First-principles data

We ran r²SCAN+U on Sr<sub>3</sub>TiV<sub>2</sub>O<sub>9</sub> [C2] and found that its mean electron mass is 1.00 electron masses. We ran r2SCAN on PrMoO<sub>4</sub>Br [P-1] and found that its mean electron mass is 1.40 electron masses. We ran r²SCAN+rVV10 on CsYMgI<sub>6</sub> [P312] and found that its mean electron mass is 3.00 electron masses. We ran r²SCAN+U on Ce<sub>3</sub>NbO<sub>7</sub> [Cmcm] and found that its mean electron mass is 1.40 electron masses.